DFT results

At the r2SCAN on an unrelaxed geometry taken from a crystal level, gaseous Ti(C9H19O4Si2)2(OSiMe3)2 (C9H19O4Si2 has SMILES C[Si](C)(C)OC(=O)C=C([O-])O[Si](C)(C)C) (from the crystal with space group C2/c, 2 formula units per primitive cell, hypothetical packing copied from the Zr analogue) shows an energy of S = 1 above S = 0 of 246 kJ/mol.